Task: estimate the G0W0@ωB97X-D3(BJ)//ωB97X-D3(BJ) result for gaseous EtCpH (name: 1-ethylcyclopentadiene).
Answer: vertical ionization energy from occupied level 1 (counted from the HOMO, degenerate levels as one) 8.2 eV, vertical ionization energy from occupied level 2 (counted from the HOMO, degenerate levels as one) 10.7 eV, vertical ionization energy from occupied level 3 (counted from the HOMO, degenerate levels as one) 11.8 eV, vertical ionization energy from occupied level 4 (counted from the HOMO, degenerate levels as one) 12.3 eV, vertical ionization energy from occupied level 5 (counted from the HOMO, degenerate levels as one) 12.6 eV and vertical ionization energy from occupied level 6 (counted from the HOMO, degenerate levels as one) 12.7 eV